[r²SCAN+U] Cu2 O13 Ta2 Ti3(401) (C2/c): surface energy = 1.25 J/m2
[r²SCAN+rVV10] I12 Li1 Pt1 Sc6(10-10) (R-3): surface energy = 0.26 J/m2
[DFT-r2SCAN] Ga1 In3 O6(010) (Pna2_1): surface energy = 1.38 J/m2
[r²SCAN+rVV10] LiVO3·H2O(101) (P2_1/m): surface energy = 0.54 J/m2